Simulation summary

| compound | space group | system | theory | remark | E_vac − E_F [eV] |
|---|---|---|---|---|---|
| (110) Al₅Cu₄Ni surface | P4/mmm, #123 | 8.3 Å thick | GGA-PBEsol | - | 4.63 |
| (110) Ir₅MoV₄ surface | P4/mmm, #123 | 7.7 Å thick | r²SCAN | - | 4.87 |
| TaNi4Ga | C2/m | (100) surface, 6.4 Å film | vdW-DF3-opt1 | - | 4.95 |
| (112̄0) AlAsC₂Nb₄ surface | P6̄m2, #187 | 6.4 Å thick | r²SCAN | - | 3.79 |
| ZrS | - | (100) film, about 9 Å thick, with O for the outermost S | GGA-PBEsol | - | 3.22 |
| (110) GaO surface | Imm2, #44 | 8.6 Å thick | SG4 | - | 4.91 |
| InScSr | - | (100)-oriented film, about 7 Å thick, orientation given in the ordered crystal's axes, with aluminum in place of the outermost indium | r²SCAN | - | 3.25 |
| (112̄0) CoFeMn₂ surface | R3m, #160 | 4.9 Å thick | HSEsol | doubtful | 4.09 |
| (010) CoGeZr surface | Pnma, #62 | 9.7 Å thick | WC | - | 4.04 |
| (0001) Cu₂Pt₃ surface | R3̄m, #166 | 10.8 Å thick | r²SCAN | doubtful | 5.74 |
| (112̄0) IrLaNi₂ surface | R3m, #160 | 6.3 Å thick | HISS+SOC | - | 3.41 |
| ScZr8 | - | (10-10) film, about 7 Å thick ({11-20} on the underlying hexagonal axes), with Hf for the outermost Zr | mBEEF | - | 4.14 |
| (001) In₆La₅Sr surface | Immm, #71 | 8.3 Å thick | HSE | - | 3.35 |
| (101̄0) HgLaPd surface | P6̄2m, #189 | 20.0 Å thick | rev-vdW-DF2 | - | 3.38 |
| (001) Ca₃Ga₂Pt₄ surface | C2/m, #12 | 16.9 Å thick | GGA-PBEsol | - | 3.01 |
| (101) CuSc₅Zn₄ surface | P4/mmm, #123 | 9.6 Å thick | r²SCAN | - | 3.59 |